Crystal; measured; Functional; Calculated minimum direct energy gap [eV]
AlN; band gap = 6.2 eV (2H, direct); DFT (PBEsol); 4.112